Computed values

Compound  Space group  Functional  Static ε_r
IrInSe3  R-3  r2SCAN and r2SCAN+rVV10  22
BeCu2SiTe4  I-42m  r2SCAN and r2SCAN+rVV10  12
Dy2(SO3)2(SO4)·2H2O  C2/c  r²SCAN  7
GaBaH5  P2_1  r²SCAN  9
FeGeSbO6  P-31c  r2SCAN+U and HSE06  17
Rb2N3I  P4/mbm  r2SCAN and r2SCAN+rVV10  5
BiHP4O12  P-1  r²SCAN  8
SnI2O6F2  P21  r2SCAN and r2SCAN+rVV10  10